{"formula": "KZr2Ni2Bi3", "sg": "No. 156", "xc": "r2SCAN meta-GGA", "volume [Å³/atom]": 25.4}
{"formula": "BaBeSiSe4", "sg": "No. 40", "xc": "r2SCAN meta-GGA", "volume [Å³/atom]": 27.2}